Crystal & Case & Theory & Remark & d_min(Zr–O) [Å] & d_max(Zr–O) [Å] & Surface–adsorbate Zr–O bond length [Å] \\
\hline
hydroxylated monoclinic ZrO2(-111), with 4.5 bridging OH per nm² & surface Zr atom (bonded to 6 O, and to O of the adsorbate; 1.7 Å below the adsorbate-free surface's top heavy atom) beside intact adsorbed MeOH, coverage 0.75 per nm² & r2SCAN+rVV10 & a bond of the surface opens & 2.08 & 2.24 & 2.23 \\